First-principles data

Formula; Symmetry; System; Theory; Remark; Result
hexagonal PdTiGe; P-62m; Cd_Ge (next to 6 Pd and 3 Ti), substitution level 1/9; mBEEF; doubtful: the average over energy may be far from the value at the Fermi level itself, and can even change the other way; density of states within about 0.4 eV of the Fermi level 0.631 states/eV per atom
orthorhombic PtMg2Ca; Pnma; neutral V_Ca, periodic cell with 32 atoms; r2SCAN; -; density of states within about 0.4 eV of the Fermi level 0.461 states/eV per atom
tetragonal Pt3Nb; I4/mmm; Pd_Pt (site 1 of 2), 6.67% Pd substitution; PBEsol; -; density of states within about 0.4 eV of the Fermi level 0.544 states/eV per atom
Ba3Fe2AlO9; P-3m1; -; SCAN+rVV10; -; "density of states within about 0.4 eV of the Fermi level 0.287 states/eV per atom; spin polarisation near the Fermi level 19.75 %; largest spin moment on one atom 3.112 μB"
trigonal Nb2TaN3; P-3m1; P_N (site 4 of 4), substitution level 1/24; PBEsol; -; density of states within about 0.4 eV of the Fermi level 0.225 states/eV per atom
cubic Ga2RhLi; Fm-3m; Ir_Rh, substitution level 1/8; r2SCAN; -; density of states within about 0.4 eV of the Fermi level 0.361 states/eV per atom
orthorhombic Ni7Pt4Fe5; Pmmm; -; BLYP; -; "density of states within about 0.4 eV of the Fermi level 0.874 states/eV per atom; spin polarisation near the Fermi level -56.74 %; largest spin moment on one atom 3.048 μB"
tetragonal Co4Fe3Ge; P4/mmm; Cu_Co, substitution level 1/16; r²SCAN+rVV10; -; "density of states within about 0.4 eV of the Fermi level 0.335 states/eV per atom; spin polarisation near the Fermi level -10.01 %; net spin moment of the cell 61.21 μB; largest spin moment on one atom 3.157 μB"
tetragonal Ga5IrTi; P4/mmm; Si_Ga (11-fold site), 5% Si substitution; r2SCAN; -; density of states within about 0.4 eV of the Fermi level 0.422 states/eV per atom
A15 IrNb3; -; Cu_Ir, substitution level 1/8; HSE06; -; density of states within about 0.4 eV of the Fermi level 0.555 states/eV per atom
monoclinic Co8Fe; C2/m; -; BEEF-vdW; -; "density of states within about 0.4 eV of the Fermi level 1.046 states/eV per atom; spin polarisation near the Fermi level -67.03 %; largest spin moment on one atom 2.577 μB"
monoclinic AgCu3; C2/m; -; PBEsol; doubtful: it relaxed to a cell whose proportions differ from the given one's by over 8%; density of states within about 0.4 eV of the Fermi level 0.304 states/eV per atom
rhombohedral Sn2Ca; R-3m; In_Sn (6-fold site), substitution level 1/16; HSE06; -; density of states within about 0.4 eV of the Fermi level 0.101 states/eV per atom
rhombohedral Cu6Ag; R-3; In_Ag, substitution level 1/4; HSE06; -; density of states within about 0.4 eV of the Fermi level 0.228 states/eV per atom
orthorhombic Ir2Si; Pnma; Au_Si, substitution level 1/8; r²SCAN+rVV10; -; density of states within about 0.4 eV of the Fermi level 0.505 states/eV per atom
half-Heusler NiTmSb; -; neutral Sb_Ni, periodic cell with 24 atoms; PBEsol; -; "density of states within about 0.4 eV of the Fermi level 2.418 states/eV per atom; spin polarisation near the Fermi level -89.99 %; largest spin moment on one atom 1.464 μB"